La6PtSe3S2 (P-1) by r2SCAN+D3(BJ)-ATM => N(E) within ~0.4 eV of EF 0.588 states/eV per atom
L12 CrPd3, neutral interstitial H (H_i), 32-atom cell by DFT (r2SCAN) => N(E) within ~0.4 eV of EF 1.054 states/eV per atom, net spin magnetic moment per cell 0.001 μ_B, largest local spin magnetic moment μ_spin 3.568 μ_B
PbHg4Se5 (Imm2), (100) facet, 4.4 Å film by HISS (remark: doubtful: it includes the strain energy of another functional's geometry) => specific surface energy 0.14 J/m2
Ni3Al8 (C2/m), neutral Al vacancy (site 4 of 4), 33-atom cell, Al-rich by DFT (r2SCAN) (remark: doubtful: it includes the strain energy of another functional's geometry) => E_form 0.21 eV
ZrNb4Mn5 (P4/mmm) by HSE12s => N(E) within ~0.2 eV of EF 0.245 states/eV per atom
PbSnSe2 (P4/nmm), (100) facet, 6.5 Å film by HISS => valence band maximum below the vacuum level 4.62 eV
ordered Cs0.5Rb0.5CdP (P-3m1), (11-20) facet, 11.0 Å film by HISS => calculated energy band gap 1.64 eV
Cs2SrCdAs2 (P-4m2), Cs-site Rb (Rb_Cs), 1 in 8 by optB88-vdW => calculated maximum bandgap in the neighbourhood of the Fermi energy 0.530 eV, calculated energy gap between occupied and unoccupied states 0.530 eV
YHf2Zr3N6 (C2/m), (100) facet, 13.7 Å film by DFT (PBEsol) => specific surface energy 1.69 J/m2
YScPd4Sn2 (R-3m), Sn-site In (In_Sn), 1 in 8 by r2SCAN+SOC (remark: doubtful: it includes the strain energy of another functional's geometry) => ΔE_sub 0.02 eV
ZrTiN (C2/m), neutral N interstitial, 36-atom cell by DFT (PBEsol) => N(E) within ~0.4 eV of EF 0.598 states/eV per atom
HgGeF6 (R-3) by AM05 => calculated maximum bandgap in the neighbourhood of the Fermi energy 2.747 eV, calculated energy gap between occupied and unoccupied states 2.747 eV